Calculated properties

Calculations on antipolar orthorhombic (Pbca) Hf0.5Zr0.5O2 with Co on 3.12% of the cation sites and compensating vacancies on 1.56% of the O sites (stress-free, one quasi-random Zr16Hf15CoO63 cell) with r²SCAN+rVV10 yield an effective number of nearest neighbors of Co of 5.9, a mean Co bond length of 2.137 angstrom, an effective number of nearest neighbors of Hf of 6.7, a mean Hf bond length of 2.127 angstrom, an effective number of nearest neighbors of Zr of 6.8 and a mean Zr bond length of 2.148 angstrom.